crystal; space group; functional; net magnetization [μB/atom]; observed
tetragonal Mn2Sb; P4/nmm; GGA-PBE; 0.45; saturation moment per atom 0.624 μB
intermetallic Li₂Mn₇Bi₈; P3̄m1; r2SCAN+rVV10; 1.58; -
yttrium nickel silicide YNiSi; Pnma; r²SCAN; 0.00; -
tungsten molybdenum silicide W₃MoSi₈; C222; r²SCAN; 0.00; -
intermetallic LaRh₂Tl; P6₃/mmc; GGA-PBE; 0.00; -
Rb2LiFeCl6; P4/mbm; r2SCAN+U+rVV10; 0.00; -
actinium nickel cobalt oxide Ac₂NiCoO₆; C2/m; r2SCAN+U; 0.30; -
gadolinium fluorosulfide; P4/nmm; r²SCAN; 2.33; -
cubic perovskite cesium cadmium fluoride; -; r2SCAN+rVV10; 0.00; -
potassium manganese chloride K₂MnCl₃; C2/m; r2SCAN+U+rVV10; 0.00; -
francium sodium actinium chloride Fr₂NaAcCl₆; R3̄; HSE; 0.00; -
strontium actinium telluride SrAc₂Te₄; C2/m; r2SCAN+rVV10; 0.00; -
lithium hydrosulfide; P4/nmm; r²SCAN; 0.00; -
barium strontium zirconium oxide BaSrZrO₄; I4mm; r²SCAN; 0.00; -
U₅BC₂; R3̄m; r²SCAN; 0.00; -
BaAgSb; P63/mmc; r²SCAN; 0.00; -